DFT results

1. Ti5CN4 (R-3m), (10-110) surface: DFT-r2SCAN (remark: on (1 0 −1 10), with the saddle 0.19 eV below the gas) dissociative adsorption barrier of gas-phase H2O (r2SCAN) 0.00 eV
2. Ag1 Sc1 Sn2 (P4/mmm, no. 123), neutral tin vacancy, Sn-rich: DFT-r2SCAN formation energy E_f 0.4 eV